First-principles data

PET-OMat-S (machine-learned potential) run on Li3PS4 [I-42m], under uniaxial strain of -2% in the [110] direction finished: mean atomic volume = 19.7 Å³ per atom